Computed values

We ran PBEsol + SOC + Landauer transport on the Σ97 (978)[11-2] symmetric tilt grain boundary in bcc W (remark: the same calculation in r2SCAN missed its lab check) and found that its areal resistance is 1.51 fΩ m², its mean electron reflectivity is 54.3 % and its Landauer G/A is 0.3610 ×10¹⁵ S/m². When the (10-13)[1-210] symmetrical tilt boundary in hexagonal close-packed hafnium is calculated with r2SCAN + Landauer transport (remark: this method missed its lab check), the areal resistance is 2.33 fΩ m², the mean electron reflectivity is 56.8 % and the Landauer G/A is 0.2438 ×10¹⁵ S/m². We ran r2SCAN + Landauer transport on the bcc W(110) / CsCl-type IrAl(110) junction (listed from the bottom up, matched at 4:2 surface cells, strained by up to 2.9%, close-packed rows parallel) (remark: this method missed its lab check on sharp joins of pure metals; an idealized interface) and found that its areal resistance is 10.7 fΩ m², its 1 − T̄ for electrons incident from the lower W (T̄ = mean transmission probability) is 91.4 %, its mean interface reflection probability for electrons from the upper IrAl is 74.9 % and its Landauer G/A is 0.07792 ×10¹⁵ S/m². We ran PBEsol + Landauer transport on the Σ9 (110) twist grain boundary in fcc Al (remark: the same calculation in r2SCAN missed its lab check) and found that its areal resistance is 0.427 fΩ m², its mean electron reflectivity is 38.3 % and its Landauer G/A is 0.8965 ×10¹⁵ S/m². When the C11b MoSi2(110)/TiN(111)/C11b MoSi2(110) junction with 11 atomic layers of N-terminated rock-salt TiN (layers given from bottom to top, coincidence supercell of 3:7:3 surface cells, strain ≤ 0.8%, close-packed directions rotated by 19° then 19° from one crystal to the next) is calculated with LAK + Landauer transport (remark: the same calculation in r2SCAN missed its lab check on sharp joins of pure metals; an idealized interface; sensitive to the cell, as the crystal has few channels), the areal resistance is 20.7 fΩ m², the mean electron reflectivity is 68.5 % and the Landauer G/A is 0.03312 ×10¹⁵ S/m². We ran r2SCAN + Landauer transport on the B1/fcc heterointerface with TiC(001) ∥ Cu(111) (lower crystal first, 3:5 ratio of surface cells, max. strain 1.3%, 14° between close-packed directions of adjacent crystals) (remark: this method missed its lab check on sharp joins of pure metals; an idealized interface) and found that its areal resistance is 40.1 fΩ m², its average electron reflection probability R from the lower TiC side is 92.2 %, its mean electron reflection probability for incidence from the upper Cu is 97.9 % and its Landauer G/A is 0.02370 ×10¹⁵ S/m². When the C11b MoSi2 (431) twin boundary is calculated with r2SCAN + Landauer transport (remark: this method missed its lab check on pure metals' clean boundaries; sensitive to the cell, as the crystal has few channels), the areal resistance is 15.1 fΩ m², the mean electron reflectivity is 63.4 % and the Landauer G/A is 0.04194 ×10¹⁵ S/m². When the fcc Ir(111) / about 15 Å of melt-quenched TiN / fcc Ir(111) junction (mean of 3 small samples, listed from the bottom up, close-packed rows parallel, the two leads aligned) is calculated with r2SCAN + Landauer transport (remark: this method missed its lab check on sharp joins of pure metals; a learned potential made the glass), the areal resistance is 7.73 fΩ m². When the bcc Nb(110) / fcc Ir(111) junction (listed from the bottom up, matched at 5:6 surface cells, strained by up to 0.6%, each crystal's close-packed rows turned from the last one's by 19°) is calculated with PBEsol + SOC + Landauer transport (remark: the same calculation in r2SCAN missed its lab check; an idealized interface), the areal resistance is 0.770 fΩ m², the 1 − T̄ for electrons incident from the lower Nb (T̄ = mean transmission probability) is 59.3 %, the mean electron reflection probability for incidence from the upper Ir is 57.8 % and the Landauer G/A is 0.7609 ×10¹⁵ S/m². We ran PBEsol + Landauer transport on the Σ = 3 (774)_1/(558)_2 asymmetrical [1-10] tilt boundary in b.c.c. tantalum (remark: the same calculation in r2SCAN missed its lab check; may depend on the cell's size) and found that its areal resistance is 0.993 fΩ m², its mean electron reflectivity is 63.6 % and its Landauer G/A is 0.6412 ×10¹⁵ S/m². When the bcc Mo(110) / 4 atomic planes of hcp Ti(0001) / bcc W(110) junction (listed from the bottom up, matched at 15:14:15 surface cells, strained by up to 1.2%, close-packed rows parallel) is calculated with PBEsol + SOC + Landauer transport (remark: the same calculation in r2SCAN missed its lab check on sharp joins of pure metals; an idealized interface), the areal resistance is 3.17 fΩ m², the 1 − T̄ for electrons incident from the lower Mo (T̄ = mean transmission probability) is 80.0 %, the mean electron reflection probability for incidence from the upper W is 68.7 % and the Landauer G/A is 0.2349 ×10¹⁵ S/m². We ran r2SCAN + Landauer transport on the (10-16)[1-210] symmetric tilt grain boundary in hcp Os (remark: this method missed its lab check; may not be converged) and found that its areal resistance is 0.981 fΩ m², its mean electron reflectivity is 59.2 % and its Landauer G/A is 0.6033 ×10¹⁵ S/m².